DFT results

Calculations on Ti at the Hf position (Ti_Hf) in ordered Hf₀.₅Zr₀.₅O₂ (No. 2) (ordered alloy) with r²SCAN with HSE06 band edges (remark: less sure for a partly filled d or f shell; the host's gap may be too narrow; this method missed its lab check) yield a (0/−) thermodynamic transition level above the valence band edge of 3.99 eV, a (0/−) thermodynamic transition level below the conduction band edge of 1.39 eV, a (−/2−) thermodynamic transition level above the valence band edge of 4.93 eV and a (−/2−) thermodynamic transition level below the conduction band edge of 0.45 eV.
Calculations on N on Si's site in zinc-blende SiGe (F-43m) (an ordered alloy, net spin 0 μB at charge +1 and 1 μB at charge 0) with HISS (remark: this method missed its lab check) yield a (+/0) thermodynamic transition level above the valence band edge of 0.79 eV and a (+/0) thermodynamic transition level below the conduction band edge of 0.56 eV.